First-principles data

## Ba2MgPt3Sb4 (space group P-4m2, tetragonal)
r2SCAN+rVV10 results
states at the Fermi level: 0.28 per eV per atom

## Ca2Ni2In (space group Cmmm, orthorhombic)
DFT-r2SCAN results
states at the Fermi level: 0.64 per eV per atom

## Ti5Sn (space group Cmmm, orthorhombic)
DFT-r2SCAN results
states at the Fermi level: 0.60 per eV per atom

## CaCo4Sn4Ge2 (space group I-42m, tetragonal)
DFT-r2SCAN results
states at the Fermi level: 0.43 per eV per atom

## Y5Te4Se (space group I4/mmm, tetragonal)
r2SCAN+rVV10 results
states at the Fermi level: 0.45 per eV per atom

## CoNi (space group C2/m, monoclinic)
DFT-r2SCAN results
states at the Fermi level: 0.84 per eV per atom

## Sc3IrPd2Al3 (space group P-62m)
DFT-r2SCAN results
states at the Fermi level: 0.61 per eV per atom

## Hf3V8In (space group R3m, rhombohedral)
DFT-r2SCAN results
states at the Fermi level: 0.93 per eV per atom

## TlAuPaTe4 (space group P21/m, monoclinic)
r2SCAN+rVV10 results
states at the Fermi level: 0.23 per eV per atom

## Rb2Ni3RhF12 (space group R-3m)
r2SCAN+U results
states at the Fermi level: 0.45 per eV per atom

## Ta3Nb5 (space group P4/mmm, tetragonal)
DFT-r2SCAN results
states at the Fermi level: 1.40 per eV per atom

## Au8Ga (space group Immm, orthorhombic)
DFT-r2SCAN results
states at the Fermi level: 0.29 per eV per atom

## Pd6ZnAl3 (space group P21/m, monoclinic)
DFT-r2SCAN results
states at the Fermi level: 0.30 per eV per atom

## Mg4NiPd2 (space group R-3m)
DFT-r2SCAN results
states at the Fermi level: 0.43 per eV per atom

## Sc2Ni2Al (space group Immm, orthorhombic)
DFT-r2SCAN results
states at the Fermi level: 0.60 per eV per atom

## chromium heminitride (space group I41/amd, tetragonal)
DFT-r2SCAN results
states at the Fermi level: 0.61 per eV per atom